First-principles data

Q: What does r2SCAN+rVV10 give for the reaction Mo(NtBu)2(NMe2)2 → Mo(NtBu)2(NMe2)* + NMe2* (Mo(NtBu)2(NMe2)2 = bis(tert-butylimido)bis(dimethylamido)molybdenum) on clean Ru(0001) surface (slab cell with a surface area of 1.57 nm²) (remark: the saddle covers only part of the step; the saddle may be that of another motion)?
A: The Mo-N distance at the transition state (a bond that the reaction breaks) is 3.86 Å and the lower bound on the transition state's imaginary frequency is 167 cm-1.

Task: estimate the r2SCAN ΔSCF result for a Si-for-Hf substitution in ordered Hf₀.₅Zr₀.₅O₂ in #7 (polar orthorhombic phase, Hf and Zr in alternate (001) planes, charge 0, atom: O with 1 Si at 1.62 Å, 1 Hf at 2.28 Å and 1 Zr at 2.30 Å, 1.6 Å from the defect) (remark: such values missed their lab check).
Answer: core-level O 1s binding-energy shift (relative to the same site in the perfect crystal) 1.19 eV, core-level O 1s binding-energy shift (relative to the mean over O's sites in the perfect crystal) 0.97 eV, initial-state part of the O 1s shift (relative to the same site in the perfect crystal) 0.71 eV and final-state (screening) part of the O 1s shift (relative to the same site in the perfect crystal) 0.48 eV

Task: estimate the scalar-relativistic MP2 result for the isolated neutral B–O diatomic system (lowest-energy electronic solution found, head-on encounter, energy as ECM) (remark: not checked against measurements).
Answer: distance of closest approach (at 1000 eV) 0.1995 Å and distance of closest approach (at 3000 eV) 0.1054 Å

Task: estimate the HSE06 on r2SCAN geometries result for an In atom (bonded to 6 O; to 5 O without the defect; 3.31 Å from the defect) at an O vacancy (charge +2; the missing O was bonded to 3 In and 1 Ga; nearest metals Ga at 2.1 Å, In at 2.5 Å, In at 2.5 Å, In at 2.7 Å and In at 3.3 Å) in amorphous oxide with a metal composition of In:Ga:Zn = 3:1:1 (remark: such values missed their lab check, which had only other elements; a learned potential made the glass).
Answer: quadrupole coupling C_Q of ¹¹⁵In 273 MHz

Q: What does HSE06 on r2SCAN geometries give for an ordered alloy formed by replacing 1 out of every 32 Si atoms with As in Si in #227 (I4̄3m Si₃₁As cell, zero net charge, (111)[112̄] shear deformation with all other strains free to relax) (remark: not checked against measurements; a rough estimate, from a coarse k-mesh; earlier instabilities weren't tested)?
A: The ideal shear strength (estimated at r2SCAN's peak strain) is 9.86 GPa.

Q: What does LC-ωPBE-D3(BJ)/SMD//B3LYP-D4 give for Si–N scission by HF(aq) at Si(OH)₂-NH in cyclo-Si(OH)₂NH(SiH₂NH)₃ (Si3N4 cluster model) (3 extra explicit H2O, [etchant] = 1 M, associative pathway) (remark: this method missed its lab check; ωB97M-V's Si-N barriers are far below those from measured etch rates)?
A: The Gibbs energy barrier at 25 °C (largest rise from the reactants or any minimum reached first) is 46.1 kJ/mol and the log10 of the Eyring rate per bond in s⁻¹ (25 °C, 1 mol/L of etchant) is 4.7.

Task: estimate the r2SCAN+rVV10 result for scandium-doped wurtzite GaN (33.3% of cation sites) ((0001) film, εxx = εyy = -3%, single SQS cell (Ga₃₂Sc₁₆N₄₈)) (remark: not checked against measurements).
Answer: lattice constant a 3.200 Å and lattice constant c 5.346 Å

Q: What does r2SCAN+rVV10 give for hydroxylated wz-ZnO(0001) with a bridging OH density of 5.6 nm⁻², after 0.9 nm⁻² of the OH were replaced by F (A = 1.08 nm² per surface cell) (remark: the polar slab has an unscreened field)?
A: The mean Bader charge before the modification (surface Zn bonded to 1 F of the added atoms) is 1.30 e, the mean Bader charge after the modification (surface Zn bonded to 1 F of the added atoms) is 1.35 e, the mean length of the intact back bonds to O before the modification (surface Zn bonded to 1 F of the added atoms) is 2.012 Å and the mean length of the intact back bonds to O after the modification (surface Zn bonded to 1 F of the added atoms) is 2.045 Å.

Task: estimate the r2SCAN result for Si substituting for Al at the coincidence interface of NiAl(110) with bcc Ta(110) (0.70 nm² of interface per solute atom, supercell with 2:3 surface cells, rotation angle 0°, in-plane strains in Ta of 0.1% and 0.1%) (remark: this method missed its lab check; an idealized interface, with no sites tried inside the Ta; the conductor would break within itself first).
Answer: Rice-Wang change in the work of separation per solute atom (negative if embrittling) (solute on the Ta fracture surface) 1.76 eV and change in the work of separation per area (solute on the Ta fracture surface) 0.41 J/m²

Q: What does r2SCAN on HSE06 geometries give for a N self-interstitial in AlN (charge +1, spin 1, about Cs symmetry, nucleus: Al with 4 N at 1.85 to 1.92 Å, 1.92 Å from the atom with the most spin) (remark: the isotropic part lacks core polarization)?
A: The isotropic ²⁷Al hyperfine coupling a is 20.8 MHz and the axial ²⁷Al hyperfine coupling b (A∥ = a + 2b) is 4.15 MHz.

Q: What does DD-PBE0 give for a peroxide defect formed by hole self-trapping (charge state +2) in amorphous In-Ga-Zn-O (In:Ga:Zn = 1:1:2) (localized within a few Å of a VBM O site, initially with d(O–Ga) = 1.82 Å and d(O–Zn) = 1.90, 2.03, 2.22 Å) (remark: a learned potential made the glass; not checked against measurements, and a related check on crystals missed; one site in one model)?
A: The transition level below conduction band (+2/0) is 2.23 eV and the transition level above valence band (+2/0) is 1.23 eV.

Task: estimate the DD-PBE0 on HSE06 geometries result for a Ta-for-Si substitution in β-Si₃N₄ (charge 0, spin 1/2, about Cs symmetry, nucleus: Si with 4 N at 1.73 to 1.74 Å, 4.59 Å from the atom with the most spin).
Answer: net spin on the atom (in its Voronoi cell) 0.006 electrons